First-principles data

* palladinite (PdO): PBEsol+DMFT largest persistent d-electron local moment in the paramagnet 0.048 μB, max. d-shell μ_inst 0.859 μB, quasiparticle mass renormalization 1.185
* A15 V₃Ge in #223: PBEsol+DMFT largest persistent d-electron local moment in the paramagnet 0.324 μB, max. d-shell μ_inst 1.889 μB, quasiparticle mass renormalization 1.332